Computed values

- TiPt<sub>2</sub>Al [P4/mmm], on the lattice of TiCu2Al: hybrid DFT (HSE06) density of states within about 0.2 eV of the Fermi level 0.566 states/eV per atom, mean Fermi velocity 4.386 10⁵ m/s
- VPt3 [Pm-3m]: r2SCAN+SOC density of states within about 0.2 eV of the Fermi level 0.937 states/eV per atom, largest spin moment on one atom 1.684 μB, largest orbital moment on one atom, in size 0.051 μB [measured: VPt3 (phase not stated): ordered moment 1 μB (for V, 1.7 K, atomically ordered)]